Formula; Case; Theory; Remark; Mean Bader charge of peroxide O bound to 2 cations (at the polarization's positive face) [e]
a free-standing (011) film of 8 cation layers cut from polar orthorhombic (Pca21) ZrO2; polar axis c, with 3 × (O added as a peroxide) on each face per 38 Å² cell; r²SCAN+rVV10; not checked against measurements; -0.69